Within GGA-PBEsol, monoclinic AgTeI(010) surface [C2/m, No. 12] (10.5 Å thick film) is found to have an E_vac − E_F of 5.20 eV.